{"compound": "rutile MoO2", "space_group": "P42/mnm", "method": "r²SCAN+U", "mean coefficient of linear thermal expansion at 1300 K [ppm/K]": 5.9}